{"formula": "amorphous Si2N2O whose surface holds 1.7 NH2, 3.4 OH and 3.4 NH per square nanometre", "case": "recoil ejection of Si(OH) from the surface, kick along the outward normal to the group Si(OH) as a whole, which has 1 Si-O and 2 Si-N bonds to the surface and whose Si lies 2.26 Å below the highest atom, 1.18 nm² cell at 0 K", "xc": "r²SCAN", "remark": "a learned potential made the glass", "Si–O bond length to the surface before the recoil [Å]": 1.66, "mean length of its Si-N bonds to the surface before the kick [Å]": 1.71, "d_Si–O (intragroup, before kick) [Å]": 1.62, "d_O–H (intragroup, before kick) [Å]": 0.98, "total QTAIM charge of the group prior to recoil [e]": 2.32, "q_Bader of the kicked Si (before the kick) [e]": 3.14}
{"formula": "amorphous SiOₓ with x = 1.75 (modelled as Si40O70)", "case": "one He atom, at one cell's lowest site, centred 3.09 Å from the nearest atom of the undisturbed glass, closest contact He to O 3.10 Å", "xc": "PBE0-D3(BJ) on r²SCAN+rVV10 geometries", "remark": "not checked against measurements; the glass is a bond-switching model", "insertion energy (from the gas phase, negative when bound) [eV]": -0.06}
{"formula": "monoclinic HfO2", "case": "Sc_Hf-C_O, charge +1, spin 1, on the O site with 3 Hf at a mean 2.08 Å, about C1 symmetry, nucleus: O with 3 Hf at 2.05 to 2.12 Å, 2.74 Å from the atom with the most spin", "xc": "HSE", "remark": "the ground state is unsure", "¹⁷O principal hyperfine coupling constant (smallest in magnitude) [MHz]": -3.86, "¹⁷O HFC principal value A_ii (second largest in magnitude) [MHz]": -4.01, "principal component of A(¹⁷O) with the largest absolute value [MHz]": -15.6, "core spin-polarisation contribution to A_iso(¹⁷O) [MHz]": 3.06}
{"formula": "Al2SiO5/GaN(0001) interface", "case": "N atom (bonded to 3 Ga at 1.90 to 1.92 Å and 1 Al at 2.06 Å; 3.3 Å from the defect's centre; 1.0 Å into the GaN from the interface at the N face (000-1) of GaN) at an N dangling bond (backed by three Ga) with S in place of the N (charge 0; 0.6 Å into the GaN from the interface at the N face (000-1) of GaN) in a stack", "xc": "HSE06 ΔSCF", "remark": "atoms' shifts narrowly missed their lab check; one small model of the interface", "ΔE_B(N 1s) relative to the same atom in the defect-free system [eV]": -0.05}
{"formula": "bare Pt(111)", "case": "F atom (in F5W; bonded to W; F-W 1.87 Å) of the adsorbed product of the step WF6 → WF5* + F*, coverage 0.94 per nm²", "xc": "RPBE ΔSCF on r²SCAN+rVV10 geometries", "remark": "not checked against measurements; the program warned about the relaxation's electronic state; the product may have lower forms; a charge-transfer final state, so the main line may lie higher", "ΔBE(F 1s) vs. F bonded to W in WF6(g) (adsorbate-free surface work function Φ added) [eV]": -4.02}
{"formula": "interstitial In in amorphous Al2O3", "case": "charge +1, mean over cells", "xc": "r²SCAN", "remark": "not checked against measurements; a learned potential made the glass; a lower path may be missing", "overall barrier to travel 10 Å from the most stable position [eV]": 3.70}
{"formula": "supported Zn cluster (6 atoms) on clean TiO2(110) in the rutile structure", "case": "lowest form found, unreacted with the surface", "xc": "HSE06+D3(BJ)//r²SCAN+rVV10", "remark": "the same calculation in r2SCAN+rVV10 missed its lab check; the program warned about an electronic state; depends on the slab's thickness; the flat form isn't level", "binding energy per atom relative to isolated adatoms (positive = bound) [eV]": 0.53, "mean adsorption energy per atom relative to free atoms (positive = exothermic) [eV]": 0.86, "splitting energy into 4-atom + 2-atom adsorbed clusters [eV]": 0.76}
{"formula": "amorphous mixed oxide of indium, gallium and zinc in the atomic proportions 3:2:1", "case": "O atom (bonded to 1 In, 1 Ga and 1 Zn; 1.48 Å from the defect) at interstitial H (charge -1; as a hydroxyl; nearest metals Ga at 2.3 Å, Zn at 2.6 Å, In at 2.7 Å, Ga at 2.7 Å and Ga at 3.0 Å)", "xc": "LAK on r²SCAN geometries", "remark": "such values missed their lab check; a learned potential made the glass; it may ionize in a larger cell; metals trap two of the electrons, and in HSE06 such forms are almost never as stable as charge +1; the sign means little, as η is near 1", "¹⁷O quadrupole coupling constant (C_Q) [MHz]": 2.63}
{"formula": "reaction Cu(P(CH3)3)(acac)* → Cu(P(CH3)3)* + acac* on Al-terminated θ-CuAl2(001) precovered with 1.6 acac per nm²", "case": "1.83 nm² cell, acac: acetylacetonate", "xc": "rev-vdW-DF2", "remark": "this method missed its lab check on clean surfaces' barriers; the surface itself rearranges; an adsorbed state may be short-lived; it may split as it lands; the layer rearranges into a higher form than its reference, and a lower one may exist; only an estimate, as no saddle converged", "activation barrier relative to the adsorbed reactant [eV]": 0.21}
{"formula": "Cl/Si0.5Ge0.5(100)-(2×1) with two Cl per dimer, one on each atom", "case": "surface Cl atom (bonded to Al of the adsorbate; 2.2 Å above the adsorbate-free surface's top heavy atom) beside reacted AlEt3 (split into C4H10AlCl (with Cl from the slab, with no bond to the surface) and C2H5 (on Si)), coverage 0.82 per nm²", "xc": "r²SCAN+rVV10", "remark": "one random arrangement of the alloy; other products may be lower", "interatomic distance of the Cl-Al bond (substrate to adsorbate) [Å]": 2.14}
{"formula": "Ar at the Σ5 (001) twist GB in bcc Mo", "case": "one solute atom per 0.99 nm²", "xc": "RPBE", "remark": "only its sign in r2SCAN was checked against measurements", "change in Griffith work of interfacial separation per solute atom (Rice-Wang, negative if embrittling), solute at the energetically preferred site on either fracture surface [eV]": -6.95}
{"formula": "ZnInGaO4", "sg": "R3m", "case": "W_Zn, ordered model, charge +4, no free-carrier scattering, 1e20 defects/cm³", "xc": "HSE06 (partly with r²SCAN force constants) + T-matrix and Boltzmann transport", "remark": "the same calculation in r2SCAN missed its lab check on dopants that give free carriers; the real, disordered material conducts heat much less well", "average mass-only phonon-defect scattering rate at 1.5 THz [ns⁻¹]": 3.2}
{"formula": "gas-phase ligand exchange Cu(hfac)(cod) + BH3 → CuH(cod) + BH2OC(CF3)(CHC(CF3)(O))", "case": "cod: 1,5-cyclooctadiene, hfac: hexafluoroacetylacetonate", "xc": "transition-state theory with Eckart tunneling on PBE0-D3(BJ)//ωB97X-D3(BJ)", "remark": "not checked against measurements", "log10 k_HPL at 100 °C (k in cm³/molecule/s)": -24.7, "log10 k_HPL at 200 °C (k in cm³/molecule/s)": -22.3, "log10 k_HPL at 300 °C (k in cm³/molecule/s)": -20.8, "log10 k_HPL at 400 °C (k in cm³/molecule/s)": -19.6}
{"formula": "N replacing O near the interface of an amorphous SiO2 layer on amorphous InGaZnO4", "case": "3.0 Å into the amorphous InGaZnO4 from interface 1, at a site bonded to 1 Ga + 1 In + 2 Zn", "xc": "r²SCAN", "remark": "one site in one model; includes a wider rearrangement of the stack; not converged with the cell's size; its depth differs with its charge; the same calculation in HSE06 missed its lab check", "disproportionation energy U_eff for 2 D^q → D^(q+1) + D^(q−1), q = +1 [eV]": 1.06, "disproportionation energy U_eff for 2 D^q → D^(q+1) + D^(q−1), q = 0 [eV]": -0.37}
{"formula": "Si", "case": "Sr_Si, charge +1, 1 unpaired electron, Sr relaxed off the site, no free-carrier scattering, 1e20 defects/cm³", "xc": "HSE06 (partly with r²SCAN force constants) + T-matrix and Boltzmann transport", "remark": "the same calculation in r2SCAN missed its lab check on dopants that give free carriers; leaves out scattering by the defect's spin or reorientation; rough, as its spin state depends on the k-points; rough, as an atom is too loosely held to be harmonic", "lattice thermal conductivity at 300 K with defect scattering from the mass difference only [W/m-K]": 97.1, "κ_L (300 K, defect IFC perturbation only) [W/m-K]": 59.6}
{"formula": "amorphous In-Zn-O with In:Zn = 2:1", "case": "O atom (of a hydroxyl; neighbours In at 2.08 Å (which has 5 O), In at 2.10 Å (5 O); H at 0.997 Å; 1.0 Å from the defect) at interstitial H (charge +1; as a hydroxyl; nearest metals Zn at 2.5 Å, In at 2.6 Å, In at 2.7 Å, In at 3.1 Å and Zn at 3.1 Å)", "xc": "r²SCAN with a full core hole", "remark": "such values missed their lab check; a learned potential made the glass; includes a lasting rearrangement of the glass", "change in oxygen K-edge X-ray absorption onset energy from that of the same atom without the defect [eV]": 1.16, "O K-edge NEXAFS centroid shift referenced to the same atom without the defect [eV]": 0.91}